ordered Fe2Si1.5Ge1.5 [C222], +1.5% uniaxial strain along [001], other dimensions held by r2SCAN → nearest-neighbor distance averaged over all atoms 2.266 Å, d_min(Fe–first shell) 2.243 Å, maximum distance from Fe to its first-shell neighbors 2.929 Å